DFT results

a free pair of neutral tantalum and lead atoms (lowest-energy state found, classical scattering from the repulsive branch, Pb incident on Ta at rest, as a function of laboratory energy) was studied in scalar-relativistic r2SCAN (remark: not checked against measurements), where its nuclear contribution to the stopping cross section at 215 eV equals 635 eV Å², its nuclear contribution to the stopping cross section at 644 eV equals 1250 eV Å², its nuclear contribution to the stopping cross section at 2145 eV equals 2440 eV Å² and its nuclear contribution to the stopping cross section at 6435 eV equals 4260 eV Å².